We ran r2SCAN on VZr2Se2S4 (space group C2/m) and found that its magnetic moment per atom is 0.11 μB/atom.

We ran PBEsol+U on monoclinic Cu2CrGaO4 (space group C2/m, #12) and found that its magnetic moment per atom is 0.00 μB/atom.

We ran PET-OMat-S (machine-learned potential) on WZr3Si3Ge (space group Pm) (remark: without LO-TO splitting) and found that its top zone-centre optical mode is 397 1/cm.

When NiNb (space group P21/m) is calculated with PBEsol, the cell volume per atom is 13.8 Å^3/atom.

When monoclinic Y2BiSbSe6 (space group Pm, #6) is calculated with r2SCAN, the mean radius of the first coordination shell around the selenium site is 2.925 Å.

We ran WC on Sn2GeSi5 (space group P3m1) (-0.8% biaxial strain in the (0001) plane) (remark: doubtful: the average over energy may be far from the value at the Fermi level itself, and can even change the other way) and found that its density of states within about 0.2 eV of the Fermi energy is 0.102 states/eV per atom.

We ran HSE06 on tetragonal BaMg4Ga2Al (space group P4/mmm, #123) and found that its formation energy per atom is -0.19 eV/atom.

We ran PET-MAD-S 1.6 (machine-learned potential) on Sr6AgN (space group C2/m) and found that its VRH shear modulus G is 9.14 GPa, its VRH Young's modulus is 23.21 GPa, its VRH Poisson's ratio is 0.270, its polycrystalline P-wave velocity is 2.941 km s⁻¹, its isotropic aggregate VS is 1.652 km s⁻¹ and its Debye temperature from elastic constants is 159.9 K.

We ran r2SCAN+D3(BJ) on tetragonal Na2CdSiSe4 (space group I-42m, #121) and found that its formation energy per atom is -0.94 eV/atom.

We ran BEEF-vdW on orthorhombic GaAl2As2Sb (space group Imm2, #44) (remark: without LO-TO splitting) and found that its top zone-centre optical mode is 338 1/cm.

We ran rVV10 on trigonal ordered In0.5Ga0.5S0.5Te0.5 (space group P-3m1, #164) (biaxially strained by -1.5% in the (0001) plane, cell otherwise fixed) and found that its lowest zone-center optical phonon frequency (negative if imaginary) is 20.84 1/cm.

When V5Al (space group Cmmm) is calculated with PBEsol, the formation energy per atom is -0.10 eV/atom.